Computed values

Task: estimate the DFT-r2SCAN result for the Ca3Ga3SbSi2O14 (10-10) surface (No. 150) (outermost layer O, subsurface Ca).
Answer: E − E_VBM of occupied surface states 1.36 eV and isotropic part of the surface stress tensor (positive for tension) -0.9 N/m